1. Zr₃Pt [Pm-3n], Oᵢ: r2SCAN meta-GGA binding energy of a single interstitial O atom 4.61 eV, volume change on inserting one O atom 12.5 Å³, change in total magnetic moment of the cell on adding one O atom 0.00 μ_B
2. YZrTaN₂ [P4/nmm]: r2SCAN meta-GGA mean atomic volume 14.5 Å³/atom